Zr₄O₅N₂ (P1) by DFT (r2SCAN) → Bader partial charge averaged over Zr sites 2.58 e, Bader partial charge averaged over O sites -1.36 e, Bader partial charge averaged over N sites -1.75 e
LaSbO₄ (P2₁/c) by DFT (r2SCAN) → Bader partial charge averaged over La sites 2.26 e, Bader partial charge averaged over Sb sites 3.04 e, Bader partial charge averaged over O sites -1.33 e
Ba₂Y(CO₃)₂F₃ (Pbcn) by DFT (r2SCAN) → Bader partial charge averaged over Ba sites 1.72 e, Bader partial charge averaged over Y sites 2.35 e, Bader partial charge averaged over C sites 2.36 e, Bader partial charge averaged over O sites -1.33 e, Bader partial charge averaged over F sites -0.84 e
Cs₂InTiI₆ (C2/m) by r2SCAN+U+rVV10 → Bader partial charge averaged over Cs sites 0.85 e, Bader partial charge averaged over In sites 0.68 e, Bader partial charge averaged over Ti sites 1.63 e, Bader partial charge averaged over I sites -0.67 e
CoGe (Pnma) by DFT (r2SCAN) → Bader partial charge averaged over Co sites -0.05 e, Bader partial charge averaged over Ge sites 0.05 e
Y7PBr12 (R-3) by r2SCAN+rVV10 → Bader partial charge averaged over Y sites 1.73 e, Bader partial charge averaged over P sites -2.73 e, Bader partial charge averaged over Br sites -0.78 e
Ti₅Pt₆Zn (Immm) by DFT (r2SCAN) → Bader partial charge averaged over Ti sites 1.44 e, Bader partial charge averaged over Pt sites -1.26 e, Bader partial charge averaged over Zn sites 0.38 e
Rh₆AuIn₅ (Cmmm) by DFT (r2SCAN) → Bader partial charge averaged over Rh sites -0.54 e, Bader partial charge averaged over Au sites -0.38 e, Bader partial charge averaged over In sites 0.73 e
MgPd₂Zn₂ (P4/mbm) by DFT (r2SCAN) → Bader partial charge averaged over Mg sites 1.56 e, Bader partial charge averaged over Pd sites -0.96 e, Bader partial charge averaged over Zn sites 0.18 e
Rh₂AgGa₂ (P4/mbm) by DFT (r2SCAN) → Bader partial charge averaged over Rh sites -0.57 e, Bader partial charge averaged over Ag sites 0.07 e, Bader partial charge averaged over Ga sites 0.54 e
AuZn7 (Fm-3m) by DFT (r2SCAN) → Bader partial charge averaged over Au sites -0.86 e, Bader partial charge averaged over Zn sites 0.12 e
YFeRuP₂ (I4̄m2) by DFT (r2SCAN) → Bader partial charge averaged over Y sites 1.74 e, Bader partial charge averaged over Fe sites 0.12 e, Bader partial charge averaged over Ru sites -0.42 e, Bader partial charge averaged over P sites -0.72 e